Simulation summary

* HfZrO4 (Pc), W on Hf's site, polar orthorhombic phase, Hf and Zr in alternate (001) planes, charge -1, spin 3/2, about C1 symmetry, nucleus: O with 2 Zr at 2.11 to 2.24 Å, 1 W at 2.21 Å and 1 Hf at 2.24 Å, 2.21 Å from the atom with the most spin: r2SCAN on HSE06 geometries e²qQ/h for ¹⁷O -1.84 MHz, spin density integrated over the atom's Voronoi cell 0.073 electrons
* reaction TiCpCl3* + SiH3* → TiCpCl2* + SiH3Cl* on Si/Ti-terminated C54-TiSi2(131) (axes a < b < c): r2SCAN+rVV10//rev-vdW-DF2 (remark: the same calculation in rev-vdW-DF2 missed its lab check; a much lower path may exist) E<sub>act</sub> vs. separately adsorbed reactants 2.05 eV
* quartz (silicon dioxide) (P3<sub>2</sub>21), complex of an oxygen-site vacancy and a zirconium dopant on a silicon site (VO–ZrSi), net spin 0 μB at charge 0 and 1 μB at charge -1: hybrid DFT (HSE06) (remark: such values missed their lab check) spectral width of the emission at T = 0 K (h⁺ capture, initial q = -1) 0.61 eV
* amorphous Al<sub>2</sub>O<sub>3</sub> bearing 7.2 fluorine atoms per square nanometer, C atom (bonded to O and 2 C; one of 2 alike) of intact adsorbed hexafluoroacetylacetone (enol), coverage 0.90 per nm²: r2SCAN on r2SCAN+rVV10 geometries (remark: one small patch, and a learned potential made the glass; the surface is metastable, as it has a lower form; less sure, as electrons probably drifted into a level that the hole pulls down) QTAIM charge of C in the presence of the core hole, including the hole's charge -0.26 e, adsorbate Bader electron gain in the core-hole state (overstates charge transfer) 0.27
* amorphous Ga2O3, reaction Ga-O + NH3 → Ga-NH2 + H-O of one molecule with one Ga-O bond, at one 1.79 Å bond picked for a low transition state and for a low product, with the attacked Ga bonded to 4 O, and the leaving O to 2 Ga at an angle of 103° to the bond, at the transition state: r2SCAN+rVV10 (remark: a learned potential made the glass; other bonds change too; the attacked bond doesn't fully break) distance of the departing oxygen atom from the attacked gallium atom 3.24 angstrom, distance between the attacked Ga and the N of the molecule 1.89 angstrom, interatomic distance between the reacting molecule's N and the migrating H 2.52 angstrom, distance between the leaving-group oxygen and the transferring hydrogen 0.97 angstrom
* cleavage of SiH<sub>2</sub>Cl<sub>2</sub>* into SiHCl<sub>2</sub>* and H* on the (100) face of Co/Si-terminated CoSi predosed with 3.2 Me-amd per square nanometre, 1.56 nm² cell, Me-amd: N,N'-dimethylacetamidinate: rev-vdW-DF2 (remark: not checked against measurements; it may split as it lands; the layer rearranges into a lower form than its reference; the layer has a lower arrangement that the search missed) ΔE<sub>rxn</sub> (species adsorbed separately) -0.47 eV
* pristine GaAs(110), F atom (bonded to Ga of the surface; F-surface Ga 1.77 Å) of reacted NF3 (split into FN (on As and Ga) and 2 × F (on Ga)), coverage 0.74 per nm²: r2SCAN on r2SCAN+rVV10 geometries (remark: other products may be lower) Q<sub>Bader</sub> of F (ground state) -0.74 e, QTAIM charge of F in the presence of the core hole, including the hole's charge 0.00 e, adsorbate Bader electron gain in the core-hole state (overstates charge transfer) 0.29
* tetragonal molybdenum disilicide (I4/mmm), Cd<sub>i</sub> diffusion: RPBE on r2SCAN geometries (remark: not checked against measurements; a lower, disordered structure isn't counted) E<sub>m</sub> in the (001) plane 1.11 eV, upper bound on the barrier to 3D long-range migration, E<sub>m</sub> 3.22 eV